DFT results

carbon on the oxygen site with added hydrogen near the interface of a-Al2O3 on a-InGaZn4O7, 0.3 angstroms inside the Al2O3 (amorphous) from interface 1 by DFT (r2SCAN) (remark: one site in one model; one charge is only metastable; the same calculation in HSE06 missed its lab check) → transition level above valence band of amorphous InGaZn4O7 (+1/0) 1.87 eV, transition level above valence band of amorphous InGaZn4O7 (+1/-1) 1.45 eV